[r²SCAN+rVV10] (0001) face of alpha-quartz SiO2 bearing 9.7 geminal silanols per square nanometer, etch step (*O)2SiF2 + H2S(g) → (*O)SiF2(SH) + *OH (H2S breaking the Si-O back bond), supercell cross-section 1.44 nm²: outward dipole moment of the cell with the products adsorbed, relative to the unreacted surface = -0.08 e Å
[r²SCAN+rVV10] Si0.5Ge0.5(100)(2×1) with two H per dimer (one on each atom), etch step (*Ge)2(*SiH)GeH + NF2(g) → (*Ge)2(*SiH)Ge• + NHF2(g) (NF2• taking H), supercell cross-section 1.22 nm² (remark: one random arrangement of the alloy): outward dipole moment of the cell at the TS relative to the unreacted surface = -0.15 e Å, Hirshfeld (stockholder) charge of the reacting germanium atom in the activated complex = 0.04 e, Hirshfeld (stockholder) charge of the reacting hydrogen atom in the activated complex = -0.03 e, Hirshfeld (stockholder) charge of the reacting nitrogen atom in the activated complex = 0.10 e, post-reaction outward dipole of the simulation cell minus that of the pre-reaction surface (any gas-phase product excluded) = -0.02 e Å